| Compound | Symmetry | System | Method | Result |
|---|---|---|---|---|
| Ba2InNi4Sn | P-3m1, #164 | 119Sn Mössbauer spectrum | DFT-r2SCAN | tin isomer shift referenced to SnO2 or CaSnO3 1.56 mm/s; electric quadrupole splitting at the tin nucleus -1.59 mm/s; Sn-site V_zz 19.2 ×10²¹ V/m²; Sn-site field-gradient asymmetry parameter 0.00 |
| MnS8Ti4 | C2/m, #12 | - | DFT-r2SCAN | magnetic moment per atom 0.2 μB/atom |